DFT results

HfNbMo₃ (space group R3m) by MACE-MPA-0 (machine-learned potential) -> volume 17.2 Å^3/atom
CsKNb₂O₆ (space group R3m) by r2SCAN+D3(BJ)-ATM -> static k value 17.7